Formula, Case, Method, Remark, "8th-to-top-layer segregation energy including loss of the site's H as ½ H₂(g), negative if favoured [eV]"
hydrogen-covered silicon (111) surface, "neutral N atom on Si's site, cell cross-section 1.15 nm² parallel to the surface", r2SCAN+rVV10, this method missed its lab check, -1.00